Formula  Case  Theory  Remark  Result
a-In–Ga–Zn–O with cation ratio In:Ga:Zn = 5:1:3  O atom (bonded to 4 In; 2.67 Å from the defect) at interstitial H (charge +1; as a hydroxyl; nearest metals Zn at 2.6 Å, In at 2.6 Å, In at 2.7 Å, In at 2.7 Å and In at 2.8 Å)  LAK on r²SCAN geometries  such values missed their lab check; a learned potential made the glass  oxygen-17 quadrupolar coupling C_Q -1.17 MHz
a-In–Ga–Zn–O with cation ratio In:Ga:Zn = 1:3:6  O atom (bonded to 1 In, 2 Ga and 1 Zn; 3.03 Å from the defect) at an O vacancy holding one H (charge -1; as H on metal; the missing O was bonded to 2 Ga and 1 Zn; nearest metals Ga at 1.7 Å, Zn at 1.9 Å, Ga at 2.5 Å, Zn at 3.2 Å and Ga at 3.3 Å)  LAK on r²SCAN geometries  such values missed their lab check; a learned potential made the glass; it may ionize in a larger cell; metals trap two of the electrons, and in HSE06 such forms are almost never as stable as charge +1  oxygen-17 quadrupolar coupling C_Q -3.94 MHz
a-Ga2O3  O atom (bonded to 3 Ga at 1.82 to 1.93 Å) (the lower in coupling of 2 such), quenched structure 8, no defects  LAK on r²SCAN geometries  such values missed their lab check; a learned potential made the glass; the sign means little, as η is near 1  oxygen-17 quadrupolar coupling C_Q 3.91 MHz
amorphous In-Ga oxide (In:Ga = 2:1)  O atom (bonded to 4 In; 3.26 Å from the defect) at an O vacancy holding two H (charge 0; as two H on metals; the missing O was bonded to 4 In; nearest metals In at 2.2 Å, In at 2.2 Å, In at 2.3 Å, In at 2.4 Å and Ga at 3.7 Å)  HSE06 on r²SCAN geometries  such values missed their lab check; a learned potential made the glass  oxygen-17 quadrupolar coupling C_Q 2.29 MHz
amorphous In-Zn oxide (In:Zn = 5:1)  O atom (bonded to 4 In at 2.15 to 2.63 Å), defect-free, quenched sample 5  r²SCAN with semicore states  such values missed their lab check; a learned potential made the glass  oxygen-17 quadrupolar coupling C_Q 3.51 MHz
a-In–Ga–Zn–O with cation ratio In:Ga:Zn = 5:1:6  O atom (bonded to 4 In; to 3 In without the defect; 3.01 Å from the defect) at interstitial H (charge -1; as H on metal; nearest metals In at 1.8 Å, In at 1.9 Å, In at 2.8 Å, Ga at 3.1 Å and In at 3.5 Å)  HSE06 on r²SCAN geometries  such values missed their lab check; a learned potential made the glass; usually not the lowest form at this charge; includes a lasting rearrangement of the glass  oxygen-17 quadrupolar coupling C_Q -2.96 MHz
amorphous In-Ga mixed oxide with a molar In-to-Ga ratio of 3:1  O atom (bonded to 4 In; 3.93 Å from the defect) at interstitial H (charge -1; as H on metal; nearest metals In at 1.7 Å, In at 2.0 Å, In at 3.0 Å, In at 3.3 Å and In at 3.4 Å)  r2SCAN meta-GGA  such values missed their lab check; a learned potential made the glass; usually not the lowest form at this charge  oxygen-17 quadrupolar coupling C_Q -3.07 MHz; ηQ 0.41
amorphous Ga-Zn mixed oxide with a molar Ga-to-Zn ratio of 2:1  O atom (bonded to 3 Ga and 1 Zn; 3.79 Å from the defect) at interstitial H (charge -1; as H on metal; nearest metals Ga at 1.7 Å, Ga at 1.8 Å, Zn at 2.7 Å, Zn at 3.0 Å and Ga at 3.1 Å)  HSE06 on r²SCAN geometries  such values missed their lab check; a learned potential made the glass; usually not the lowest form at this charge; the sign means little, as η is near 1  oxygen-17 quadrupolar coupling C_Q 4.04 MHz
amorphous Ga-Zn oxide (Ga:Zn = 1:1)  O atom (bonded to 4 Zn; 2.62 Å from the defect) at interstitial H (charge -1; as H on metal; nearest metals Zn at 1.7 Å, Zn at 1.8 Å, Zn at 2.3 Å, Zn at 2.4 Å and Zn at 2.7 Å)  LAK on r²SCAN geometries  such values missed their lab check; a learned potential made the glass; usually not the lowest form at this charge; includes a lasting rearrangement of the glass  oxygen-17 quadrupolar coupling C_Q -1.18 MHz
a-In–Ga–Zn–O with cation ratio In:Ga:Zn = 1:1:4  O atom (bonded to 2 In and 2 Zn; 3.34 Å from the defect) at interstitial H (charge -1; as a hydroxyl; nearest metals Ga at 2.5 Å, Zn at 2.6 Å, Zn at 2.6 Å, Zn at 2.9 Å and Ga at 2.9 Å)  r2SCAN meta-GGA  such values missed their lab check; a learned potential made the glass; it may ionize in a larger cell; metals trap two of the electrons, and in HSE06 such forms are almost never as stable as charge +1; the sign means little, as η is near 1  oxygen-17 quadrupolar coupling C_Q 2.06 MHz; ηQ 0.90
amorphous In-Ga-Zn oxide (In:Ga:Zn = 2:1:3)  O atom (bonded to 4 Zn; 2.97 Å from the defect) at interstitial H (charge -1; as H on metal; nearest metals Zn at 1.7 Å, Zn at 1.7 Å, Zn at 2.5 Å, Zn at 2.7 Å and In at 3.0 Å)  HSE06 on r²SCAN geometries  such values missed their lab check; a learned potential made the glass; usually not the lowest form at this charge; includes a lasting rearrangement of the glass  oxygen-17 quadrupolar coupling C_Q -2.88 MHz
a-In–Ga–Zn–O with cation ratio In:Ga:Zn = 2:1:2  O atom (bonded to 1 Ga and 3 Zn; 3.65 Å from the defect) at interstitial H (charge -1; as H on metal; nearest metals Zn at 1.6 Å, Ga at 1.8 Å, In at 2.8 Å, In at 3.1 Å and In at 3.3 Å)  HSE06 on r²SCAN geometries  such values missed their lab check; a learned potential made the glass; usually not the lowest form at this charge; the sign means little, as η is near 1  oxygen-17 quadrupolar coupling C_Q 2.67 MHz
amorphous Ga-Zn mixed oxide with a molar Ga-to-Zn ratio of 5:1  O atom (bonded to 2 Ga and 1 Zn; to 3 Ga and 1 Zn without the defect; 3.19 Å from the defect) at an O vacancy holding one H (charge -1; as H on metal; the missing O was bonded to 3 Ga; nearest metals Ga at 1.9 Å, Ga at 2.0 Å, Ga at 2.5 Å, Ga at 2.9 Å and Zn at 3.0 Å)  LAK on r²SCAN geometries  such values missed their lab check; a learned potential made the glass; metals trap two of the electrons; includes a lasting rearrangement of the glass  oxygen-17 quadrupolar coupling C_Q 4.19 MHz
amorphous In-Zn mixed oxide with a molar In-to-Zn ratio of 2:1  O atom (bonded to 2 In and 2 Zn; 3.57 Å from the defect) at interstitial H (charge +1; as a hydroxyl; nearest metals Zn at 2.4 Å, In at 2.6 Å, In at 2.8 Å, In at 2.9 Å and In at 3.0 Å)  HSE06 on r²SCAN geometries  such values missed their lab check; a learned potential made the glass; the structure isn't a minimum in HSE06  oxygen-17 quadrupolar coupling C_Q 1.89 MHz
amorphous In-Ga mixed oxide with a molar In-to-Ga ratio of 1:5  O atom (bonded to 1 In and 2 Ga; 2.46 Å from the defect) at an O vacancy holding one H (charge -1; as H on metal; the missing O was bonded to 1 In and 2 Ga; nearest metals Ga at 1.4 Å, Ga at 1.6 Å, In at 2.4 Å, Ga at 2.8 Å and Ga at 3.4 Å)  HSE06 on r²SCAN geometries  such values missed their lab check; a learned potential made the glass; metals trap two of the electrons, and in HSE06 such forms are almost never as stable as charge +1  oxygen-17 quadrupolar coupling C_Q 5.51 MHz
a-In2O3  O atom (bonded to 3 In; 2.77 Å from the defect) at interstitial H (charge -1; as H on metal; nearest metals In at 1.9 Å, In at 2.0 Å, In at 2.8 Å, In at 3.0 Å and In at 3.3 Å)  r2SCAN meta-GGA  such values missed their lab check; a learned potential made the glass; usually not the lowest form at this charge  oxygen-17 quadrupolar coupling C_Q 4.58 MHz; ηQ 0.74
a-In–Ga–Zn–O with cation ratio In:Ga:Zn = 2:3:1  O atom (bonded to 1 In and 2 Ga; 3.10 Å from the defect) at an O vacancy (charge 0; the missing O was bonded to 1 In and 2 Ga; nearest metals Ga at 1.5 Å, In at 1.9 Å, Ga at 2.4 Å, Ga at 3.3 Å and Ga at 3.7 Å)  LAK on r²SCAN geometries  such values missed their lab check; a learned potential made the glass  oxygen-17 quadrupolar coupling C_Q 6.25 MHz
amorphous Ga-Zn mixed oxide with a molar Ga-to-Zn ratio of 1:2  O atom (bonded to 3 Ga; 2.61 Å from the defect) at an O vacancy holding one H (charge -1; as H on metal; the missing O was bonded to 1 Ga and 2 Zn; nearest metals Zn at 1.5 Å, Ga at 1.6 Å, Zn at 1.9 Å, Ga at 3.2 Å and Zn at 3.2 Å)  HSE06 on r²SCAN geometries  such values missed their lab check; a learned potential made the glass; metals trap two of the electrons, and in HSE06 such forms are almost never as stable as charge +1  oxygen-17 quadrupolar coupling C_Q 5.22 MHz
amorphous In-Ga mixed oxide with a molar In-to-Ga ratio of 1:2  O atom (bonded to 3 In and 1 Ga at 1.86 to 2.34 Å), quenched structure 7, no defects  LAK on r²SCAN geometries  such values missed their lab check; a learned potential made the glass  oxygen-17 quadrupolar coupling C_Q -2.31 MHz
amorphous In-Zn mixed oxide with a molar In-to-Zn ratio of 1:5  O atom (bonded to 4 Zn; 2.61 Å from the defect) at an O vacancy holding one H (charge +1; as H on metal; the missing O was bonded to 4 Zn; nearest metals Zn at 1.9 Å, Zn at 2.0 Å, Zn at 2.2 Å, Zn at 2.3 Å and Zn at 2.7 Å)  LAK on r²SCAN geometries  such values missed their lab check; a learned potential made the glass  oxygen-17 quadrupolar coupling C_Q -3.10 MHz
amorphous In-Zn mixed oxide with a molar In-to-Zn ratio of 1:2  O atom (bonded to 3 In and 1 Zn; 3.10 Å from the defect) at an O vacancy holding one H (charge -1; as H on metal; the missing O was bonded to 4 Zn; nearest metals Zn at 1.8 Å, Zn at 1.8 Å, Zn at 2.0 Å, Zn at 2.1 Å and Zn at 2.9 Å)  LAK on r²SCAN geometries  such values missed their lab check; a learned potential made the glass; it may ionize in a larger cell; metals trap two of the electrons, and in HSE06 such forms are almost never as stable as charge +1  oxygen-17 quadrupolar coupling C_Q 1.56 MHz
amorphous In-Ga-Zn oxide (In:Ga:Zn = 3:2:1)  O atom (bonded to 1 In, 2 Ga and 1 Zn; 3.28 Å from the defect) at an O vacancy (charge 0; the missing O was bonded to 2 In, 1 Ga and 1 Zn; nearest metals Ga at 1.5 Å, In at 2.1 Å, In at 2.6 Å, Zn at 2.9 Å and Zn at 3.0 Å)  HSE06 on r²SCAN geometries  such values missed their lab check; a learned potential made the glass  oxygen-17 quadrupolar coupling C_Q 1.76 MHz
amorphous In-Ga-Zn oxide (In:Ga:Zn = 3:1:1)  O atom (bonded to 3 Ga at 1.85 to 1.99 Å), defect-free, quenched sample 7  r²SCAN with semicore states  such values missed their lab check; a learned potential made the glass  oxygen-17 quadrupolar coupling C_Q 5.07 MHz
amorphous In-Ga-Zn oxide (In:Ga:Zn = 1:4:1)  O atom (bonded to 1 In, 2 Ga and 1 Zn at 1.85 to 2.22 Å), defect-free, quenched sample 5  LAK on r²SCAN geometries  such values missed their lab check; a learned potential made the glass  oxygen-17 quadrupolar coupling C_Q 3.10 MHz
amorphous In-Zn oxide (In:Zn = 1:1)  O atom (bonded to 1 In and 3 Zn; 3.84 Å from the defect) at an O vacancy (charge +2; the missing O was bonded to 1 In and 3 Zn; nearest metals In at 1.9 Å, Zn at 2.2 Å, Zn at 2.6 Å, Zn at 3.0 Å and Zn at 3.3 Å)  LAK on r²SCAN geometries  such values missed their lab check; a learned potential made the glass; includes a lasting rearrangement of the glass; the sign means little, as η is near 1  oxygen-17 quadrupolar coupling C_Q 2.97 MHz
a-In–Ga–Zn–O with cation ratio In:Ga:Zn = 4:1:1  O atom (bonded to 3 In and 1 Zn; 2.88 Å from the defect) at interstitial H (charge +1; as a hydroxyl; nearest metals Zn at 2.5 Å, In at 2.6 Å, In at 2.6 Å, In at 3.3 Å and Zn at 3.4 Å)  r2SCAN meta-GGA  such values missed their lab check; a learned potential made the glass  oxygen-17 quadrupolar coupling C_Q -1.55 MHz; ηQ 0.59
amorphous In-Ga-Zn oxide (In:Ga:Zn = 1:2:1)  O atom (bonded to 1 In and 2 Ga at 1.83 to 2.21 Å), defect-free, quenched sample 5  LAK on r²SCAN geometries  such values missed their lab check; a learned potential made the glass  oxygen-17 quadrupolar coupling C_Q 4.14 MHz
a-In–Ga–Zn–O with cation ratio In:Ga:Zn = 1:3:2  O atom (bonded to 2 Ga and 1 Zn; 2.75 Å from the defect) at an O vacancy holding one H (charge -1; as H on metal; the missing O was bonded to 2 Ga and 1 Zn; nearest metals Ga at 1.5 Å, Ga at 1.7 Å, Zn at 2.3 Å, Ga at 3.2 Å and Ga at 3.3 Å)  LAK on r²SCAN geometries  such values missed their lab check; a learned potential made the glass; metals trap two of the electrons, and in HSE06 such forms are almost never as stable as charge +1  oxygen-17 quadrupolar coupling C_Q -4.07 MHz
amorphous In-Zn mixed oxide with a molar In-to-Zn ratio of 1:3  O atom (bonded to 1 In and 3 Zn; 2.49 Å from the defect) at an O vacancy holding one H (charge -1; as H on metal; the missing O was bonded to 2 In and 2 Zn; nearest metals Zn at 1.9 Å, In at 1.9 Å, Zn at 2.1 Å, In at 2.4 Å and Zn at 2.7 Å)  LAK on r²SCAN geometries  such values missed their lab check; a learned potential made the glass; it may ionize in a larger cell; metals trap two of the electrons, and in HSE06 such forms are almost never as stable as charge +1; the sign means little, as η is near 1  oxygen-17 quadrupolar coupling C_Q 1.13 MHz
a-In–Ga–Zn–O with cation ratio In:Ga:Zn = 4:2:3  O atom (bonded to 2 In and 1 Zn; 3.05 Å from the defect) at an O vacancy (charge +2; the missing O was bonded to 2 In, 1 Ga and 1 Zn; nearest metals In at 2.1 Å, Zn at 2.3 Å, Ga at 2.5 Å, In at 2.7 Å and In at 3.4 Å)  HSE06 on r²SCAN geometries  such values missed their lab check; a learned potential made the glass  oxygen-17 quadrupolar coupling C_Q 5.74 MHz
a-In–Ga–Zn–O with cation ratio In:Ga:Zn = 1:1:2  O atom (bonded to 3 In; 3.89 Å from the defect) at interstitial H (charge +1; as a hydroxyl; nearest metals Zn at 2.3 Å, Zn at 2.4 Å, Ga at 2.8 Å, Zn at 3.1 Å and Ga at 3.2 Å)  r2SCAN meta-GGA  such values missed their lab check; a learned potential made the glass  oxygen-17 quadrupolar coupling C_Q 4.48 MHz; ηQ 0.40
a-In–Ga–Zn–O with cation ratio In:Ga:Zn = 2:1:1  O atom (bonded to 2 In and 1 Ga; to 2 In, 1 Ga and 1 Zn without the defect; 2.45 Å from the defect) at an O vacancy (charge +2; the missing O was bonded to 1 In, 2 Ga and 1 Zn; nearest metals Ga at 2.1 Å, Ga at 2.3 Å, In at 2.7 Å, Ga at 3.0 Å and Zn at 3.0 Å)  LAK on r²SCAN geometries  such values missed their lab check; a learned potential made the glass; includes a lasting rearrangement of the glass  oxygen-17 quadrupolar coupling C_Q 4.85 MHz